Calculated properties

1. AlB2N3 (Cmc21), at 4 GPa: PET-MAD-S 1.6 (machine-learned potential) lattice thermal conductivity at 300 K, averaged over x, y and z 119.8 W/m-K, mean phonon thermal conductivity κph at 300 K, excluding phonon-isotope scattering 124.8 W/m-K
2. Mg3Y2Lu (P4/mmm): HSE06 (remark: without LO-TO splitting) highest Γ-point phonon frequency 227 1/cm